Computed values

Formula	Case	Method	Scissile W–Cl bond distance [Å]	Mayer bond order for the tungsten–chlorine bond that undergoes cleavage in the reaction	Scissile Zn–C bond distance [Å]	Mayer bond order for the zinc–carbon bond that undergoes cleavage in the reaction	W-C internuclear distance for the bond formed in going from reactants to products [Å]	W–C Mayer BO (bond made in the reaction)
pre-reactive complex for gas-phase ligand exchange between WO2Cl2 and Zn(C2H5)2 to form WO2(C2H5)Cl and Zn(C2H5)Cl	singlet	ωB97X-D3(BJ)	2.24	1.13	1.97	0.95	3.71	0.03